Calculated properties

crystal, symmetry, case, method, remark, result
Al2GaInN4, I-4, -, MACE-MPA-0 (machine-learned potential), -, bulk modulus 176 GPa
Al4Co3Mn, P4/mmm, -, DFT-r2SCAN, doubtful, net spin moment 0.23 Bohr magnetons per atom
Cs2Ni3S4, P63/mmc, "Li substituting for Ni, 1 out of 12", DFT-r2SCAN, -, length of lattice vector a 5.856 angstrom; lattice parameter c 15.27 angstrom; average of the 4 shortest interatomic distances from the doping site 2.408 angstrom; ΔV_atom/V_atom 0.688 %
BaGa3In4, P4/mmm, -, DFT-HSE06, -, DOS within ~0.4 eV of E_F 0.285 states/eV per atom
Ge2Si, P2/m, "(001) surface, 9.7 Å film, hydrogen-capped", DFT-HSE06, -, calculated VBM–CBM gap 1.60 eV
Al3Ga7, C2/m, -, DFT-PBEsol, -, DOS within ~0.2 eV of E_F 0.372 states/eV per atom
La6SiP2S3, C2/m, "neutral Si-on-P antisite, 36-atom cell", DFT-HSE06, -, DOS within ~0.4 eV of E_F 0.244 states/eV per atom
Sn4S4Se3Te, Pm, "neutral Li interstitial, 24-atom cell, from the pure elements", rev-vdW-DF2, doubtful: it includes the strain energy of another functional's geometry, energy of formation -1.95 eV
NaRbSe(100) slab, P4/nmm, 12.0 Å thick, DFT-HSE06, -, average nearest-neighbour interatomic distance 3.030 angstrom; height difference between the highest and lowest nuclei in the film 9.897 angstrom; minimum atomic pair distance r_min 2.748 angstrom
Hf2Ga2Al, Fdd2, "neutral Ga-on-Al antisite, 30-atom cell", DFT-HSE06, -, DOS within ~0.4 eV of E_F 0.383 states/eV per atom
ZrIrAs, P-6m2, "(11-20) surface, 10.8 Å film", DFT-r2SCAN, -, work function Φ 4.08 eV
KMoPO5Cl, P4/nmm, "(100) surface, 12.9 Å film", DFT-r2SCAN, -, net spin moment 0.11 Bohr magnetons per atom
AgMnNaTe2, P3m1, "As substituting for Te (next to 1 Ag and 3 Mn), 1 out of 12", DFT-HSE06, not the ground state, calculated largest gap near E_F 1.237 eV; calculated E_gap (HOMO-LUMO) 0.000 eV; total magnetization of the cell 29 μ_B; maximum local spin moment 4.493 μ_B
Au2Pd6Pt(001) slab, C2/m, 15.8 Å thick, SevenNet-l3i5 (machine-learned potential), -, surface formation energy 1.10 J/m^2
C54 titanium disilicide, -, "Ce substituting for Ti, 1 out of 12", SevenNet-l3i5 (machine-learned potential), -, substitution energy E_sub 1.67 eV
Bi2Pd4Sr, P42/mnm, -, BEEF-vdW, -, DOS within ~0.4 eV of E_F 0.540 states/eV per atom
BaS2 (barium disulfide), C2/c, "(010) surface, 7.0 Å thick", SCAN, -, E_vac − E_CBM 1.95 eV
SSe3W2, Imm2, -, B1WC, -, calculated largest gap near E_F 1.758 eV; calculated E_gap (HOMO-LUMO) 1.758 eV
La2W3O12 (lanthanum(III) tungstate), C2/c, -, LAK, -, strong-absorption edge at α = 10 × 10⁴ cm⁻¹ 4.661 eV; reflectance at 589 nm 12.61 %; index of refraction at 589 nm 2.101; k (589 nm) 0.000; index of refraction at 193 nm 2.184; k (193 nm) 1.135
Ba4O10Ti3, Fmm2, "Zr substituting for Ti (site 1 of 2), 1 out of 6", DFT-HSE06, -, length of lattice vector a 5.723 angstrom; b-axis length 29.25 angstrom; lattice parameter c 5.744 angstrom; average of the 6 shortest interatomic distances from the doping site 2.091 angstrom; ΔV_atom/V_atom 1.794 %
SrAuAg, P-6m2, -, MACE-MPA-0 (machine-learned potential), -, softest optical mode frequency at q = 0 (negative if unstable) 57.27 1/cm
HfInPtRh, -, "slab cut parallel to the (100) plane, ≈8 Å thick, In → Tl substitution at the outermost In sites", DFT-HSE06, -, DOS within ~0.2 eV of E_F 0.496 states/eV per atom
layered perovskite LaNaO4Ti, -, "S substituting for O (5-fold site), with 12.5% sulfur", r2SCAN0, -, calculated largest gap near E_F 3.737 eV; calculated E_gap (HOMO-LUMO) 3.737 eV
LuNbO8Si2, I-4, "neutral Lu vacancy defect, simulation box of 60 atoms", DFT-PBEsol, -, total magnetization of the cell 3 μ_B; maximum local spin moment 0.182 μ_B